Calculations on an Au interstitial defect in beta-Si₃N₄ (P6₃/m) (spin magnetic moments of 1 and 0 μB in charge states -2 and -3, respectively) with DD-r²SCAN (remark: one charge is never the lowest (negative U); such values missed their lab check) yield an emission linewidth at 0 K for hole capture by the -3 charge state of 0.65 eV.

Calculations on B2 IrAl (Pm-3m) with r²SCAN+SOC (remark: not checked against measurements) yield a squared intraband plasma frequency in energy units, ħ²ω_p² of 15.8 eV².

With r2SCAN, we obtain for a Zn atom (bonded to 5 O; 2.98 Å from the defect) at interstitial H (charge +1; as a hydroxyl; nearest metals Zn at 2.5 Å, Zn at 2.6 Å, In at 2.6 Å, In at 2.6 Å and Zn at 2.8 Å) in amorphous indium zinc oxide with an atomic In:Zn ratio of 1:2 (remark: such values missed their lab check; a learned potential made the glass) a QCC C_Q for Zn-67 of -15.9 MHz and an EFG tensor asymmetry of 0.33.

Calculations on an H atom (neighbours Ga at 1.55 Å (which has 4 O); nearest O at 2.35 and 2.65 Å) at interstitial H (charge -1; as H on metal; nearest metals Ga at 1.5 Å, Ga at 2.2 Å, Ga at 2.8 Å, Ga at 3.1 Å and Ga at 3.7 Å) in amorphous indium gallium oxide with an atomic In:Ga ratio of 1:2 with r2SCAN (remark: such values missed their lab check, which had only other elements; a learned potential made the glass; usually not the lowest form at this charge; includes a lasting rearrangement of the glass) yield a ²H quadrupolar coupling constant (C_Q) of 0.087 MHz and an EFG tensor asymmetry of 0.06.

Calculations on SiCl₄/CoSi(100) with mixed Co/Si termination with rev-vdW-DF2 yield a ΔZPE of adsorption of 0.02 eV, a net QTAIM charge on the adsorbate of -0.03 e, an adsorption-induced work function shift Δφ for a surface area of 1.17 nm² per adsorbate of -0.42 eV and a harmonic ν_max of the adsorbate of 596 1/cm.

Calculations on SiGe (F-43m) with C replacing 1.56% of the Si atoms (3.7×10²⁰ cm⁻³) (ordered alloy, neutral dopants in a periodic supercell, undoped r2SCAN lattice parameters, without SOC) with TASK on r²SCAN geometries (remark: not checked against measurements) yield an impurity scattering potential for electrons (rms matrix element times cell volume) at q = 0.57 Å⁻¹ and 0.04 eV from the conduction band edge of 8 eV Å³.

With binary-encounter-Bethe (BEB) theory on Hartree-Fock orbitals with an ωB97M-V threshold, we obtain for gaseous CFBr3 (name: tribromofluoromethane) (remark: not checked against measurements) a total electron ionization cross section at 100 eV of 12.9 Å², a total electron ionization cross section at 200 eV of 10.1 Å², a total electron ionization cross section at 500 eV of 5.87 Å² and a total electron ionization cross section at 1000 eV of 3.54 Å².

With transition-state theory with Eckart tunneling on PW6B95-D3(BJ)//ωB97X-D3(BJ), we obtain for the gas-phase reaction HfCpCl3 + Si(OOH)(OSiH3)3 → Hf(OOSi(OSiH3)3)CpCl2 + HCl (second reactant: a molecular model of a hydroperoxide; surface modeled: silica) (remark: not checked against measurements; another of the model's groups binds in the highest saddle, which may lie too low; overstated, as the saddle lies below the reactants) a log10(k_∞/cm³ molecule⁻¹ s⁻¹) at 100 °C of -15.3, a log10(k_∞/cm³ molecule⁻¹ s⁻¹) at 200 °C of -15.9, a log10(k_∞/cm³ molecule⁻¹ s⁻¹) at 300 °C of -16.2 and a log10(k_∞/cm³ molecule⁻¹ s⁻¹) at 400 °C of -16.4.

Calculations on EtOH adsorbed on Si(111), with one H on each top Si atom (non-dissociative adsorption, θ = 0.87 nm⁻²) with r²SCAN+rVV10 yield a minimum nonbonded H(ads)···H(surf) distance of 2.10 Å.

With rev-vdW-DF2, we obtain for the reaction CH3N(CH3)CH2CHN(CH3)CH3* → CH3N(CH3)CH2CN(CH3)CH3* + H* on Ni(111) (remark: this method missed its lab check) a reaction barrier measured from the adsorbed reactant of 0.50 eV.

With r²SCAN on r²SCAN+rVV10 geometries, we obtain for a surface Mo atom (bonded to 10 Mo, and to C and F of the adsorbate; level with the adsorbate-free surface's top heavy atom; one of 3 alike) beside reacted hexafluorobutadiene (split into C4F4 (on Mo) and 2 × F (on Mo)) on Mo(110) (clean surface) (adsorption density 0.89 nm⁻²) (remark: other products may be lower) a ground-state partial charge on Mo from Bader analysis of 0.47 e, an atoms-in-molecules (AIM) charge on Mo with the core vacancy present and its charge counted of 0.03 e and a spread of initial-state Mo 3d5/2 binding-energy shifts over like sites (maximum minus minimum) of 0.08 eV.

With PBEsol, we obtain for Hf₀.₅Zr₀.₅O₂ in the polar orthorhombic Pca2_1 structure with Gd replacing 6.25% and Ga replacing 6.25% of the cations, charge-balanced by vacancies on 3.12% of the O sites (zero stress, single Hf₁₄Zr₁₄Gd₂Ga₂O₆₂ SQS, single domain, axis 1 ∥ long axis, axis 3 ∥ P (fluorite reference)) (remark: not checked against measurements) a stiffness coefficient C11 of 335 GPa, a stiffness coefficient C22 of 372 GPa, a stiffness coefficient C33 of 366 GPa, a stiffness coefficient C23 of 130 GPa, a stiffness coefficient C13 of 116 GPa and a stiffness coefficient C12 of 139 GPa.